compound & case & functional & remark & energy difference from the polar Pca2_1 film, E − E$_{film}$(Pca2_1) [meV per formula unit] \\
\hline
In-doped tetragonal (P42/nmc) HfO$_{2}$ with In on 6.25% of cation sites and compensating vacancies on 1.56% of O sites & clamped to the polar phase's (111) plane at 0% biaxial strain, in its own lowest orientation, one quasi-random Hf30In2O63 cell & DFT-LDA & the same calculation in r2SCAN+rVV10 missed its lab check; the tetragonal cell is distorted, and is tetragonal only on average & 40.7 \\
La/Ta co-doped tetragonal Hf$_{0.5}$Zr$_{0.5}$O$_{2}$ (P42/nmc) with 6.25% La and 6.25% Ta on the cation sites & clamped to the polar phase's (001) plane at 0% biaxial strain, in its own lowest orientation, one quasi-random Hf14Zr14La2Ta2O64 cell & DFT-LDA & the same calculation in r2SCAN+rVV10 missed its lab check; the tetragonal cell is distorted, and is tetragonal only on average & 25.1 \\
antipolar Pbca-HfO$_{2}$ with 6.25% of the host cations replaced by gadolinium and 1.56% of the oxygen sites left vacant to compensate & clamped to the polar phase's (001) plane at +1% biaxial strain, in its own lowest orientation, one quasi-random Hf30Gd2O63 cell & DFT (PBEsol) & not checked against measurements & -14.4 \\
P21/c ZrO$_{2}$ with 6.25% of the cations replaced by La and 6.25% by Ta & clamped to the polar phase's (001) plane at -2% biaxial strain, in its own lowest orientation, one quasi-random Zr28La2Ta2O64 cell & HSE06 on r2SCAN+rVV10 geometries & not checked against measurements & -27.8 \\
P42/nmc ZrO$_{2}$ containing 3.12% uncompensated V_O per O site & clamped to the polar phase's (111) plane at 0% biaxial strain, in its own lowest orientation, Zr32O62 cell & r2SCAN meta-GGA & the same calculation in r2SCAN+rVV10 missed its lab check & 23.2 \\
HfO$_{2}$:Er (6.25 cat%) in the monoclinic P21/c phase with compensating V_O on 1.56% of sites & clamped to the polar phase's (111) plane at +2% biaxial strain, in its own lowest orientation, one quasi-random Hf30Er2O63 cell & DFT-LDA & not checked against measurements & -4.3 \\
polar orthorhombic (Pca21) Hf0.5Zr0.5O2 with Lu on 6.25% of the cation sites and compensating vacancies on 1.56% of the O sites & clamped to the polar phase's (111) plane at +2% biaxial strain, in its own lowest orientation, one quasi-random Hf15Zr15Lu2O63 cell & r2SCAN meta-GGA & not checked against measurements & 0.0 \\
anion-doped polar o-ZrO$_{2}$ with 3.12% of the anion sites occupied by N and 1.56% of the O sites vacant as charge compensation & clamped to the polar phase's (001) plane at +2% biaxial strain, in its own lowest orientation, Zr32O61N2 cell & DFT (PBEsol) & not checked against measurements & -14.0 \\
monoclinic (P21/c) ZrO2 with Nd on 6.25% of the cation sites and compensating vacancies on 1.56% of the O sites & clamped to the polar phase's (111) plane at 0% biaxial strain, in its own lowest orientation, one quasi-random Zr30Nd2O63 cell & HSE06 on r2SCAN+rVV10 geometries & not checked against measurements & 66.8 \\
Hf$_{0.5}$Zr$_{0.5}$O$_{2}$:Mg (6.25 cat%) in the monoclinic P21/c phase with compensating V_O on 3.12% of sites & clamped to the polar phase's (111) plane at +2% biaxial strain, in its own lowest orientation, one quasi-random Hf15Zr15Mg2O62 cell & HSE06 on r2SCAN+rVV10 geometries & not checked against measurements & 2.4 \\
Hf$_{0.5}$Zr$_{0.5}$O$_{2}$:Mg (3.12 cat%) in the monoclinic P21/c phase with compensating V_O on 1.56% of sites & clamped to the polar phase's (001) plane at +1% biaxial strain, in its own lowest orientation, one quasi-random Zr16Hf15MgO63 cell & r2SCAN+rVV10 & not checked against measurements & -36.8 \\
Mg-substituted polar orthorhombic HfO$_{2}$ with Mg on 6.25% of cation sites and 3.12% of the O sites vacant to compensate it & clamped to the polar phase's (111) plane at 0% biaxial strain, in its own lowest orientation, one quasi-random Hf30Mg2O62 cell & HSE06 on r2SCAN+rVV10 geometries & not checked against measurements & 0.0 \\
antipolar Pbca-HfO$_{2}$ with 6.25% of the host cations replaced by scandium and 1.56% of the oxygen sites left vacant to compensate & clamped to the polar phase's (001) plane at +2% biaxial strain, in its own lowest orientation, one quasi-random Hf30Sc2O63 cell & DFT (PBEsol) & not checked against measurements & -23.3 \\
antipolar Pbca-HfO$_{2}$ with 6.25% of the host cations replaced by lutetium and 1.56% of the oxygen sites left vacant to compensate & clamped to the polar phase's (111) plane at +2% biaxial strain, in its own lowest orientation, one quasi-random Hf30Lu2O63 cell & r2SCAN+rVV10 & not checked against measurements & -10.6 \\
centrosymmetric orthorhombic (Pbcn) HfO$_{2}$ with Ti dopants on 6.25% of the metal sites & clamped to the polar phase's (001) plane at +1% biaxial strain, in its own lowest orientation, one quasi-random Hf30Ti2O64 cell & DFT (PBEsol) & not checked against measurements & 84.0 \\
Y-doped tetragonal (P42/nmc) Hf$_{0.5}$Zr$_{0.5}$O$_{2}$ with Y on 12.5% of cation sites and compensating vacancies on 3.12% of O sites & clamped to the polar phase's (001) plane at 0% biaxial strain, in its own lowest orientation, one quasi-random Hf14Zr14Y4O62 cell & DFT (PBEsol) & the same calculation in r2SCAN+rVV10 missed its lab check; the tetragonal cell is distorted, and is tetragonal only on average & 5.1 \\
tetragonal (P42/nmc) ZrO2 with Sn on 6.25% of the cation sites & clamped to the polar phase's (111) plane at +2% biaxial strain, in its own lowest orientation, one quasi-random Zr30Sn2O64 cell & HSE06 on r2SCAN+rVV10 geometries & the same calculation in r2SCAN+rVV10 missed its lab check; the tetragonal cell is distorted, and is tetragonal only on average & 13.4 \\
Sr-doped tetragonal (P42/nmc) Hf$_{0.5}$Zr$_{0.5}$O$_{2}$ with Sr on 3.12% of cation sites and compensating vacancies on 1.56% of O sites & clamped to the polar phase's (001) plane at 0% biaxial strain, in its own lowest orientation, one quasi-random Zr16Hf15SrO63 cell & DFT (PBEsol) & the same calculation in r2SCAN+rVV10 missed its lab check; the tetragonal cell is distorted, and is tetragonal only on average & 36.2 \\
tetragonal (P42/nmc) HfO2 with Ce on 12.5% of the cation sites & clamped to the polar phase's (001) plane at 0% biaxial strain, in its own lowest orientation, one quasi-random Hf28Ce4O64 cell & r2SCAN+rVV10 & this method missed its lab check; the tetragonal cell is distorted, and is tetragonal only on average & 53.5 \\
P21/c ZrO$_{2}$ with 6.25% of the cations replaced by Y and 6.25% by Nb & clamped to the polar phase's (001) plane at +2% biaxial strain, in its own lowest orientation, one quasi-random Zr28Y2Nb2O64 cell & DFT (PBEsol) & not checked against measurements & -75.7 \\
tetragonal (P42/nmc) Hf0.5Zr0.5O2 with Ce on 12.5% of the cation sites & clamped to the polar phase's (111) plane at +2% biaxial strain, in its own lowest orientation, one quasi-random Hf14Zr14Ce4O64 cell & HSE06 on r2SCAN+rVV10 geometries & the same calculation in r2SCAN+rVV10 missed its lab check; the tetragonal cell is distorted, and is tetragonal only on average & 12.4 \\
Y-substituted polar orthorhombic ZrO$_{2}$ with Y on 12.5% of cation sites and 3.12% of the O sites vacant to compensate it & clamped to the polar phase's (001) plane at +2% biaxial strain, in its own lowest orientation, one quasi-random Zr28Y4O62 cell & DFT-LDA & not checked against measurements; a more distorted form of the stress-free polar phase is lower & -15.4 \\
HfO$_{2}$:Sr (3.12 cat%) in the monoclinic P21/c phase with compensating V_O on 1.56% of sites & clamped to the polar phase's (001) plane at +2% biaxial strain, in its own lowest orientation, one quasi-random Hf31SrO63 cell & r2SCAN meta-GGA & not checked against measurements & -78.1 \\
antipolar Pbca-ZrO$_{2}$ with 6.25% of the host cations replaced by magnesium and 3.12% of the oxygen sites left vacant to compensate & clamped to the polar phase's (111) plane at 0% biaxial strain, in its own lowest orientation, one quasi-random Zr30Mg2O62 cell & DFT (PBEsol) & not checked against measurements & -4.9 \\